[HSE06 on r²SCAN geometries] amorphous InGaZnO4 generated with a cooling rate of 3 K/ps, O atom (bonded to 1 In, 1 Ga and 1 Zn; 3.75 Å from the defect) at an O vacancy (charge +2; the missing O was bonded to 2 In, 1 Ga and 1 Zn; nearest metals In at 2.3 Å, Zn at 2.4 Å, In at 2.4 Å, Ga at 2.7 Å and Zn at 3.2 Å) (remark: such values missed their lab check; a learned potential made the glass; the sign means little, as η is near 1): ¹⁷O QCC (C_Q) = -3.07 MHz